Computed values

* amorphous InGaZnO₄, O atom (bonded to 1 In, 1 Ga and 1 Zn at 1.82 to 2.11 Å), quenched sample no. 4, free of defects: HSE06 on r2SCAN geometries (remark: such values missed their lab check; a learned potential made the glass) ¹⁷O NMR quadrupolar coupling parameter C_Q 5.79 MHz